First-principles data

r²SCAN+rVV10 run on ZrNi3Ge2 (P63/mmc), (10-10) surface, 6.8 Å film finished: work function = 4.70 eV
r2SCAN meta-GGA run on Ti2Ir2Au (P4/mbm), Pt substituting for Ir, 1 in 12 finished: lattice constant a = 7.375 Å, lattice constant c = 2.930 Å, mean distance from the doped site to its 11 nearest neighbours = 2.762 Å, change in volume per atom = 0.265 %
DFT (PBEsol) run on At3KRb2 (P-3m1), neutral K vacancy defect (Vac_K), simulation box of 24 atoms (remark: doubtful: the moment doesn't fit the electron count, so bands are partly filled on this k-mesh) finished: net spin moment of the cell = 0.720 μB, largest spin moment on one atom = 0.093 μB
DFT (PBEsol) run on ilmenite CdSnO3 (R-3) finished: theoretical widest gap near the Fermi level = 1.082 eV, theoretical gap between filled and empty levels = 1.082 eV; vs experimental value: band gap = 3.07 eV (ilmenite)
r2SCAN meta-GGA run on AlGaP2 (C2/m), P-site Ge (Ge_P) (next to 2 Al, 1 Ga and 1 P), site fraction 1/16 finished: lattice constant a = 13.17 Å, lattice constant b = 3.858 Å, lattice constant c = 6.678 Å, mean distance from the doped site to its 4 nearest neighbours = 2.412 Å, change in volume per atom = 0.844 %
HSE03 run on BiGaSb2Te6 (Cm), free-standing 2D crystal, 2L finished: theoretical smallest direct gap = 0.702 eV
r2SCAN meta-GGA run on AsP3Sc8Se4 (R-3m) finished: formation energy = -1.85 eV per atom
r2SCAN meta-GGA run on HfNZr2(11-20) surface (R-3m), 8.0 Å thin film finished: theoretical band gap = 0.00 eV